Calculated properties

At the anisotropic Eliashberg theory in PBEsol level, Pt7Al (Fm-3m) shows a superconducting critical temperature Tc (anisotropic Migdal–Eliashberg) of 0.7 K.
According to anisotropic Eliashberg theory in PBEsol, Sc3BeAl3Ge2 (scandium beryllium aluminum germanide) (P-62m, no. 189) has a superconducting critical temperature Tc (anisotropic Migdal–Eliashberg) of 0.0 K.